DFT results

- ZrMoN₂ (zirconium molybdenum nitride) [R3̄], neutral missing Mo atom (site 1 of 2), 48-atom cell, chemical potentials of the pure elements: HSE06 hybrid DFT (remark: doubtful: it includes the strain energy of another functional's geometry) ΔE_f 1.88 eV
- intermetallic CaSc₄Ni₅ [P4/mmm]: SevenNet-0 (machine-learned potential) mean atomic volume 16.8 Å³ per atom
- Ti₃C₂As [P6₃/mmc], neutral As interstitial, supercell size: 48 atoms: r2SCAN meta-GGA electronic density of states near the Fermi level (within about 0.4 eV) 0.361 states/eV per atom
- In₄PAsSb₂(112̄0) surface [P3m1], 8.8 Å thick: HISS+SOC (remark: doubtful: it includes the strain energy of another functional's geometry) E_surf 0.42 J/m²